Q: What does r²SCAN give for V substituting for Nb (site 1 of 2) in TaNb2WCo12 (space group P3m1) (1 in 6)?
A: The lattice constant a is 5.087 Å, the lattice constant c is 8.174 Å, the mean distance from the doped site to its 12 nearest neighbours is 2.516 Å and the change in volume per atom is -0.780 %.